At the r2SCAN+U+rVV10 level, CrCsBrCl2 (space group I4/mcm, #140) shows a ρ of 4.06 g/cm^3 and a formation energy with respect to competing phases of 20 meV per atom.

At the DFT (r2SCAN) level, HfZrAl4 (space group P-3m1) shows a ρ of 6.03 g/cm^3, a formation energy with respect to competing phases of 1 meV per atom, a cohesion energy of 4.96 eV per atom and a Fermi-level density of states of 0.30 per eV per atom.